Relaxed structures from a DFT study of Ge on Ga's site next to N on O's site in Ga2O3 (C2/m)

They can include metastable forms and reference structures, such as a clean host or a free molecule. Learned potentials proposed many of the starting structures, and made any amorphous part.

A periodic cell (Ga67GeNO101), relaxed in DD-r2SCAN (26.5% exact exchange):
170
Lattice="-3.3153 -4.5262 -11.2031 -1.3831 -12.0698 5.6015 -10.7797 6.0349 -5.6015" pbc="T T T"
Ga -13.405 1.508 -15.152
O -12.941 -4.529 -13.38
O -12.948 -1.508 -13.39
O -12.954 1.508 -13.391
Ga -10.086 -3.013 -12.854
Ga -10.089 0.007 -12.849
O -9.113 -4.526 -12.557
O -9.106 -1.502 -12.562
Ga -13.298 -6.033 -12.227
Ga -13.286 -3.013 -12.241
Ga -13.288 0.004 -12.239
O -5.341 -4.529 -11.56
O -11.415 -3.016 -11.56
O -11.415 -0.002 -11.559
O -11.413 -6.031 -11.521
O -13.448 -7.529 -10.826
O -7.377 -6.039 -10.846
O -13.448 -4.536 -10.828
O -7.379 -3.018 -10.843
O -13.455 -1.513 -10.841
Ga -11.585 -10.565 -10.165
Ga -11.577 -7.555 -10.171
Ga -5.502 -6.039 -10.171
Ga -11.575 -4.508 -10.172
Ga -5.511 -3.023 -10.167
Ga -11.581 -1.496 -10.166
Ga -11.58 1.523 -10.163
O -9.692 -7.539 -9.835
O -3.609 -6.037 -9.836
O -9.691 -4.528 -9.833
O -9.687 -1.509 -9.838
O -9.68 1.508 -9.839
Ga -8.705 -9.051 -9.562
Ga -8.698 -6.034 -9.558
Ga -8.705 -3.018 -9.556
Ga -8.701 -0.001 -9.552
O -11.929 -12.066 -9.008
O -11.916 -9.047 -9.015
O -5.843 -7.55 -9.016
O -5.854 -4.534 -9.014
O -11.914 -3.016 -9.016
O -5.846 -1.511 -9.012
O -11.918 0.006 -9.01
O -11.907 3.038 -9.028
O -11.89 -6.031 -8.933
O -8.254 -12.064 -7.795
O -8.277 -9.037 -7.792
O -8.251 -6.033 -7.794
O -8.275 -3.031 -7.786
O -8.251 -0.005 -7.789
Ga -5.393 -10.567 -7.255
Ga -11.487 -9.052 -7.253
Ga -5.381 -7.551 -7.255
Ga -5.389 -4.534 -7.256
Ga -11.487 -3.01 -7.253
Ga -11.47 3.025 -7.264
Ge -11.52 -6.032 -7.203
Ga -5.378 -1.505 -7.248
Ga -11.467 0.003 -7.247
O -4.409 -12.076 -6.967
O -10.487 -10.547 -6.968
O -4.4 -9.062 -6.966
O -10.516 -7.483 -7.006
O -4.404 -6.04 -6.964
O -10.516 -4.58 -7.004
O -4.415 -3.026 -6.967
O -10.486 -1.516 -6.965
O -10.484 1.514 -6.965
O -10.482 4.53 -6.954
Ga -8.592 -13.577 -6.645
Ga -8.593 -10.558 -6.644
Ga -8.571 -7.534 -6.637
Ga -8.572 -4.533 -6.633
Ga -2.52 -3.014 -6.633
Ga -8.59 -1.51 -6.636
Ga -8.588 1.507 -6.636
O -6.723 -13.58 -5.969
O -6.725 -10.554 -5.968
O -12.798 -9.079 -5.97
O -6.713 -7.541 -5.966
N -12.794 -6.032 -5.972
O -6.715 -4.532 -5.96
O -6.718 -1.514 -5.96
O -6.715 1.503 -5.958
O -8.765 -9.038 -5.256
O -8.761 -6.034 -5.257
O -8.763 -3.028 -5.25
O -8.76 -12.067 -5.246
O -2.678 -4.536 -5.24
O -2.702 -1.547 -5.247
O -8.757 -0.003 -5.24
O -8.756 3.017 -5.239
Ga -6.893 -12.072 -4.566
Ga -6.89 -9.051 -4.566
Ga -12.954 -7.503 -4.603
Ga -6.879 -6.033 -4.564
Ga -6.885 -3.015 -4.561
Ga -6.883 0 -4.561
Ga -6.887 3.018 -4.56
O -5.002 -15.097 -4.252
O -5.001 -12.068 -4.257
O -4.999 -9.041 -4.258
O -11.044 -7.547 -4.227
O -4.991 -6.034 -4.238
O -11.043 -4.517 -4.224
O -5.001 -3.022 -4.227
O -11.062 -1.505 -4.231
O -4.994 -0.002 -4.23
O -11.067 1.507 -4.232
Ga -4.029 -13.584 -3.965
Ga -4.027 -10.554 -3.964
Ga -4.006 -7.542 -3.951
Ga -4.005 -4.525 -3.953
Ga -4.005 -1.513 -3.955
Ga -10.085 3.018 -3.951
Ga -10.078 -9.056 -3.941
Ga -10.077 -6.033 -3.941
Ga -10.075 -3.009 -3.935
Ga -10.079 0.002 -3.943
O -7.229 -10.56 -3.414
O -7.239 -7.539 -3.419
O -7.24 -4.527 -3.415
O -7.239 -1.51 -3.405
O -7.232 1.509 -3.409
O -3.575 -13.602 -2.214
O -3.575 -10.533 -2.214
O -9.621 -9.056 -2.181
O -3.557 -7.54 -2.191
O -9.62 -6.034 -2.18
O -3.555 -4.526 -2.19
O -9.618 -3.008 -2.171
O -3.566 -1.512 -2.188
O -3.568 1.511 -2.189
Ga -6.787 -7.539 -1.654
Ga -6.779 -4.526 -1.654
Ga -6.766 -10.565 -1.648
Ga -6.782 -1.508 -1.641
O -5.773 -12.069 -1.368
O -5.803 -9.042 -1.371
O -5.796 -6.033 -1.368
O -11.864 -4.523 -1.355
O -5.799 -3.017 -1.357
Ga -3.853 -12.068 -1.056
Ga -3.907 -9.052 -1.032
Ga -9.975 -7.545 -1.034
Ga -3.896 -6.036 -1.039
Ga -9.975 -4.527 -1.035
Ga -3.895 -3.019 -1.041
Ga -3.894 -0.001 -1.045
O -2.018 -9.022 -0.369
O -8.105 -7.539 -0.354
O -2.017 -6.03 -0.358
O -8.102 -4.522 -0.355
O -2.017 -3.018 -0.364
O -4.087 -10.52 0.352
O -4.064 -7.532 0.356
O -10.141 -6.028 0.366
O -4.062 -4.523 0.356
Ga -2.173 -10.596 0.996
Ga -2.183 -7.553 1.035
Ga -2.182 -4.53 1.031
O -6.383 -9.047 1.371
O -6.375 -6.032 1.362
Ga -5.39 -10.558 1.644
Ga -5.39 -7.543 1.644
O -2.553 -12.066 2.213
O -2.514 -9.068 2.171
O -2.53 -6.038 2.186
Ga -2.081 -9.06 3.935
Ga -2.075 -12.068 3.956

A periodic cell (Ga67GeNO101, charge +2), relaxed in r2SCAN:
170
Lattice="-3.3555 -4.5596 -11.2827 -1.3864 -12.1589 5.6413 -10.8701 6.0794 -5.6413" pbc="T T T"
Ga -13.534 1.514 -15.27
O -13.046 -4.567 -13.478
O -13.048 -1.522 -13.491
O -13.067 1.513 -13.498
Ga -10.182 -3.041 -12.95
Ga -10.173 -0.013 -12.952
O -9.192 -4.562 -12.652
O -9.176 -1.527 -12.668
Ga -13.401 -6.081 -12.314
Ga -13.383 -3.044 -12.327
Ga -13.396 -0.006 -12.334
O -11.514 -6.09 -11.606
O -5.393 -4.571 -11.648
O -11.505 -3.047 -11.632
O -11.509 0.008 -11.647
O -13.573 -7.606 -10.898
O -7.45 -6.09 -10.92
O -13.551 -4.578 -10.905
O -7.443 -3.047 -10.935
O -13.553 -1.521 -10.927
Ga -11.674 -10.629 -10.22
Ga -11.7 -7.599 -10.218
Ga -5.556 -6.086 -10.248
Ga -11.671 -4.567 -10.21
Ga -5.568 -3.051 -10.233
Ga -11.673 -1.526 -10.236
Ga -11.685 1.512 -10.248
O -9.75 1.52 -9.953
O -3.648 -6.087 -9.923
O -9.759 -4.572 -9.872
O -9.766 -1.529 -9.911
O -9.795 -7.606 -9.848
Ga -8.781 -9.112 -9.63
Ga -8.784 -6.098 -9.629
Ga -8.769 -3.044 -9.626
Ga -8.775 -0.017 -9.625
O -12.036 -12.148 -9.083
O -5.928 -7.605 -9.085
O -5.94 -4.581 -9.077
O -12.027 -3.044 -9.069
O -5.927 -1.528 -9.08
O -12.018 0.008 -9.082
O -11.904 3.081 -9.106
O -11.983 -9.098 -9.018
O -11.982 -6.105 -9.009
O -8.297 -12.161 -7.858
O -8.315 0.012 -7.853
O -8.43 -9.028 -7.791
O -8.433 -6.175 -7.787
O -8.304 -3.041 -7.847
Ga -5.441 -13.678 -7.299
Ga -5.418 -10.646 -7.306
Ga -5.397 -7.609 -7.339
Ga -5.444 -4.571 -7.31
Ga -11.566 -3.029 -7.296
Ga -5.47 -1.524 -7.305
Ga -11.569 0.003 -7.302
Ga -11.557 3.049 -7.297
Ga -11.575 -9.147 -7.24
Ga -11.579 -6.055 -7.233
O -4.438 -12.166 -7.009
O -10.556 -10.654 -7.002
O -4.43 -9.124 -7.007
O -4.443 -6.084 -7.012
O -10.563 -4.547 -6.987
O -4.477 -3.045 -7.018
O -10.571 -1.514 -7.012
O -10.575 1.525 -7.025
O -10.556 4.566 -7.049
Ga -8.655 -13.695 -6.702
Ga -8.647 -10.682 -6.691
Ga -8.658 -4.522 -6.682
Ga -2.58 -3.056 -6.716
Ga -8.668 -1.506 -6.689
Ga -8.678 1.525 -6.694
Ge -8.616 -7.602 -6.601
N -10.613 -7.6 -6.44
O -6.804 -7.603 -6.065
O -6.779 -13.681 -6.001
O -6.772 -10.626 -6.015
O -12.962 -9.123 -6.005
O -12.965 -6.078 -5.998
O -6.786 -4.581 -6.006
O -6.795 -1.52 -5.991
O -6.803 1.545 -6.017
O -8.823 -12.15 -5.288
O -8.746 -9.092 -5.282
O -8.75 -6.111 -5.274
O -2.704 -4.554 -5.278
O -8.836 -3.051 -5.272
O -2.781 -1.521 -5.285
O -8.842 0.005 -5.283
O -8.837 3.052 -5.305
O -10.954 -7.6 -4.936
Ga -13.221 -7.599 -4.663
Ga -6.944 -12.174 -4.592
Ga -6.876 -9.148 -4.564
Ga -6.883 -6.052 -4.555
Ga -6.962 -3.029 -4.579
Ga -6.973 0.009 -4.585
Ga -6.946 3.046 -4.6
O -5.049 -15.209 -4.268
O -5.042 -12.156 -4.267
O -4.999 -9.117 -4.282
O -5.005 -6.087 -4.275
O -11.144 -4.559 -4.298
O -5.063 -3.056 -4.258
O -11.168 -1.511 -4.257
O -5.07 0.015 -4.268
O -11.161 1.523 -4.261
Ga -4.064 -13.685 -3.976
Ga -4.027 -10.65 -3.979
Ga -10.1 -9.18 -4.022
Ga -4.001 -7.601 -3.973
Ga -10.103 -6.016 -4.014
Ga -4.034 -4.554 -3.977
Ga -10.175 -3.02 -3.963
Ga -4.113 -1.516 -3.97
Ga -10.168 0.005 -3.967
Ga -10.161 3.038 -3.981
O -7.249 -7.601 -3.453
O -7.307 -10.64 -3.439
O -7.31 -4.561 -3.419
O -7.309 -1.517 -3.421
O -7.312 1.534 -3.438
O -9.749 -9.074 -2.26
O -3.605 -13.68 -2.201
O -3.578 -10.638 -2.205
O -3.558 -7.598 -2.201
O -9.745 -6.111 -2.25
O -3.559 -4.552 -2.207
O -9.697 -3.049 -2.192
O -3.573 -1.522 -2.217
O -3.555 1.507 -2.22
Ga -6.841 -10.634 -1.66
Ga -6.813 -7.596 -1.662
Ga -6.826 -4.555 -1.644
Ga -6.837 -1.518 -1.648
O -5.867 -12.16 -1.379
O -5.832 -9.122 -1.385
O -5.827 -6.073 -1.374
O -11.961 -4.559 -1.376
O -5.84 -3.036 -1.348
Ga -3.972 -12.147 -1.069
Ga -3.924 -3.038 -1.051
Ga -3.927 -0.002 -1.055
Ga -3.923 -9.118 -1.046
Ga -10.051 -7.593 -1.026
Ga -3.916 -6.079 -1.049
Ga -10.063 -4.557 -1.035
O -2.034 -9.129 -0.354
O -8.165 -7.587 -0.374
O -2.033 -6.076 -0.354
O -2.033 -3.037 -0.369
O -8.172 -4.572 -0.343
O -4.102 -10.645 0.366
O -4.085 -7.602 0.354
O -10.213 -6.066 0.356
O -4.09 -4.556 0.365
Ga -2.212 -10.632 1.041
Ga -2.195 -4.565 1.039
Ga -2.207 -7.597 1.053
O -6.427 -9.112 1.368
O -6.405 -6.074 1.398
Ga -5.446 -10.636 1.657
Ga -5.42 -7.605 1.652
O -2.425 -12.2 2.18
O -2.542 -9.128 2.207
O -2.573 -6.071 2.214
Ga -2.079 -12.159 3.988

A periodic cell (Ga67GeNO101, charge +1, net moment 1 μB), relaxed in r2SCAN:
170
Lattice="-3.3555 -4.5596 -11.2827 -1.3864 -12.1589 5.6413 -10.8701 6.0794 -5.6413" pbc="T T T"
Ga -13.523 1.52 -15.266
O -13.05 -4.566 -13.477
O -13.052 -1.519 -13.491
O -13.052 1.524 -13.493
Ga -10.183 -3.044 -12.955
Ga -10.184 -0.012 -12.951
O -9.196 -4.564 -12.651
O -9.19 -1.528 -12.661
Ga -13.419 -6.079 -12.32
Ga -13.408 -3.036 -12.335
Ga -13.403 0.001 -12.334
O -11.515 -6.087 -11.6
O -5.392 -4.561 -11.649
O -11.518 -3.042 -11.645
O -11.519 -0.002 -11.642
O -13.572 -7.591 -10.909
O -7.448 -6.081 -10.925
O -13.567 -4.572 -10.909
O -7.452 -3.047 -10.926
O -13.571 -1.523 -10.927
Ga -11.69 -7.629 -10.261
Ga -11.679 -4.534 -10.264
Ga -11.688 -10.655 -10.244
Ga -5.553 -6.078 -10.235
Ga -5.562 -3.04 -10.238
Ga -11.687 -1.512 -10.241
Ga -11.689 1.51 -10.234
O -3.642 -6.079 -9.92
O -9.787 -4.566 -9.893
O -9.781 -1.522 -9.907
O -9.778 1.52 -9.913
O -9.803 -7.595 -9.814
Ga -8.78 -9.125 -9.615
Ga -8.77 -6.075 -9.621
Ga -8.788 -3.041 -9.623
Ga -8.786 -0.002 -9.62
O -12.043 -12.166 -9.083
O -12.058 -9.129 -9.089
O -5.91 -7.593 -9.073
O -5.908 -4.558 -9.078
O -12.042 -3.04 -9.084
O -5.923 -1.524 -9.077
O -12.042 -0.002 -9.074
O -12.028 3.034 -9.071
O -12.044 -6.07 -9.009
O -8.319 -12.159 -7.847
O -8.309 -9.12 -7.844
O -8.306 -6.061 -7.846
O -8.351 -3.05 -7.84
O -8.324 -0.005 -7.845
Ga -5.448 -13.672 -7.293
Ga -5.447 -10.636 -7.299
Ga -11.608 -9.152 -7.314
Ga -5.425 -7.597 -7.305
Ge -11.58 -6.056 -7.31
Ga -5.429 -4.558 -7.308
Ga -11.607 -3.013 -7.312
Ga -5.458 -1.522 -7.306
Ga -11.577 0.004 -7.299
Ga -11.571 3.037 -7.292
O -10.576 4.563 -7.053
O -4.453 -12.155 -7.008
O -10.586 -10.647 -7.023
O -4.444 -9.122 -7.011
N -10.591 -7.564 -7.004
O -4.438 -6.076 -7.019
O -10.631 -4.588 -7.041
O -4.448 -3.031 -7.014
O -10.59 -1.524 -7.011
O -10.58 1.518 -7.012
Ga -8.669 -13.68 -6.691
Ga -8.67 -10.642 -6.687
Ga -8.615 -7.595 -6.682
Ga -8.631 -4.559 -6.673
Ga -2.546 -3.041 -6.693
Ga -8.678 -1.519 -6.682
Ga -8.673 1.519 -6.692
O -12.87 -6.055 -6.08
O -6.785 -13.681 -5.995
O -6.779 -10.64 -5.995
O -12.924 -9.125 -5.994
O -6.763 -7.592 -5.998
O -6.758 -4.552 -5.996
O -6.788 -1.527 -5.996
O -6.789 1.521 -6.003
O -8.839 -12.159 -5.285
O -8.822 -9.119 -5.286
O -8.817 -6.053 -5.282
O -2.705 -4.556 -5.283
O -8.843 -3.054 -5.287
O -2.687 -1.492 -5.283
O -8.839 -0.007 -5.28
O -8.838 3.041 -5.293
Ga -6.954 -12.159 -4.592
Ga -6.939 -9.123 -4.589
Ga -13.081 -7.629 -4.581
Ga -6.927 -6.075 -4.583
Ga -6.937 -3.036 -4.592
Ga -6.952 -0.004 -4.593
Ga -6.947 3.034 -4.6
O -11.135 -7.596 -4.406
O -5.036 -15.2 -4.27
O -5.043 -12.159 -4.261
O -5.032 -9.116 -4.265
O -5.024 -6.079 -4.262
O -11.16 -4.553 -4.289
O -5.026 -3.034 -4.261
O -11.166 -1.518 -4.257
O -5.039 0 -4.27
O -11.163 1.52 -4.258
Ga -4.054 -13.68 -3.975
Ga -4.05 -10.639 -3.979
Ga -10.162 -9.126 -3.992
Ga -4.032 -7.6 -3.976
Ga -10.163 -6.07 -3.988
Ga -4.036 -4.557 -3.976
Ga -10.169 -3.033 -3.97
Ga -4.039 -1.512 -3.98
Ga -10.17 0.001 -3.969
Ga -10.167 3.04 -3.981
O -7.306 -10.638 -3.436
O -7.296 -7.597 -3.439
O -7.286 -4.554 -3.433
O -7.302 -1.525 -3.427
O -7.303 1.517 -3.441
O -3.575 -13.673 -2.203
O -3.578 -10.638 -2.205
O -9.717 -9.114 -2.219
O -3.563 -7.602 -2.202
O -9.714 -6.085 -2.218
O -3.575 -4.556 -2.201
O -9.702 -3.039 -2.195
O -3.568 -1.518 -2.207
O -3.568 1.516 -2.21
Ga -6.843 -10.635 -1.664
Ga -6.827 -7.6 -1.665
Ga -6.819 -4.561 -1.662
Ga -6.834 -1.522 -1.654
O -5.856 -12.159 -1.375
O -5.839 -9.122 -1.375
O -5.833 -6.082 -1.374
O -11.968 -4.556 -1.386
O -5.844 -3.038 -1.334
Ga -3.962 -12.154 -1.06
Ga -10.06 -4.566 -1.053
Ga -3.934 -9.115 -1.046
Ga -10.057 -7.603 -1.049
Ga -3.925 -6.079 -1.045
Ga -3.923 -3.038 -1.046
Ga -3.927 0.001 -1.049
O -2.042 -9.12 -0.35
O -8.167 -7.6 -0.365
O -2.041 -6.076 -0.352
O -8.165 -4.561 -0.363
O -2.037 -3.038 -0.353
O -10.223 -6.078 0.346
O -4.077 -10.658 0.359
O -4.094 -7.602 0.36
O -4.097 -4.552 0.363
Ga -2.204 -10.604 1.067
Ga -2.208 -7.583 1.056
Ga -2.204 -4.554 1.054
O -6.421 -9.122 1.369
O -6.425 -6.078 1.375
Ga -5.43 -10.641 1.659
Ga -5.432 -7.6 1.664
O -2.509 -12.162 2.172
O -2.561 -9.106 2.215
O -2.561 -6.071 2.211
Ga -2.09 -12.156 3.97
